DFT results

We ran PBEsol on HSE06 geometries on As on Ge's site next to Si on Ge's site in rutile GeO2 (P42/mnm) (charge 0, spin 1/2, about C2v symmetry, nucleus: Ge with 6 O at 1.87 to 1.92 Å, 2.93 Å from the atom with the most spin) (remark: this charge is never the stable one; the sign means little, as η is near 1) and found that its CQ(⁷³Ge) is 16.2 MHz. When a defect pair of a silicon dopant on a lanthanum site and a germanium dopant on a lanthanum site in A-La2O3 (charge +1, spin 1/2, about C1 symmetry, nucleus: Ge with 3 O at 1.80 to 1.87 Å, part of the defect and with the most spin) is calculated with DD-PBE0 on HSE06 geometries (remark: this charge is never the stable one), the CQ(⁷³Ge) is -27.4 MHz and the local spin population from Voronoi analysis is 0.490 electrons.